Simulation summary

1. hydroxylated rutile SnO2(110), with 4.7 terminal OH and 4.7 bridging OH per nm², ordered monolayer of the aminosilane C8H21NSi (O-H* + R-SiMe2(NMe2) → O-SiMe2R* + HNMe2, R = butyl): optB88-vdW on rev-vdW-DF2 geometries (remark: this kind of calculation missed its lab check; sensitive to the slab's thickness) most favorable packing density by energy per molecule (2.33 or 3.11) 2.33 molecules/nm²
2. bare Al(111) substrate, ordered monolayer of the carboxylic acid C12H22O2 (R-COOH → RCOO* + ½ H2, R = undec-10-enyl): rev-vdW-DF2 (remark: this kind of calculation missed its lab check) grafting density giving the lowest per-molecule energy (of 3.63, 4.15 and 4.84) 4.15 molecules/nm²